## low-density a-InGaZnO₄ (ρ = 5.53 g/cm³), O atom (bonded to 1 In, 2 Ga and 1 Zn; 3.62 Å from the defect) at interstitial H (charge +1; as a hydroxyl; nearest metals In at 2.6 Å, Ga at 2.6 Å, In at 3.0 Å, Ga at 3.0 Å and Zn at 3.5 Å)
r²SCAN results
remark: not checked against measurements; a learned potential made the glass; includes a lasting rearrangement of the glass; without the cell's charged background, about 0.2 eV higher per unit of positive charge; with the core hole its sign may differ
O 1s binding energy shift in the initial-state approximation, relative to the O mean in the pristine film: 0.27 eV
initial-state contribution to the O 1s binding energy shift, referenced to the same atom with no defect present: -0.48 eV